compound; symmetry; method; remark; net moment [μB/atom]
InCr₂BS₆; No. 11; r2SCAN+rVV10; -; 0.0
barium cobalt sulfide Ba₄CoS₅; No. 29; r2SCAN; -; 0.0
lanthanum gadolinium oxide LaGdO₂; No. 166; r2SCAN; -; 0.0
SrGe₂VO₆; No. 5; r2SCAN+U; the magnetic order is undecided; 0.1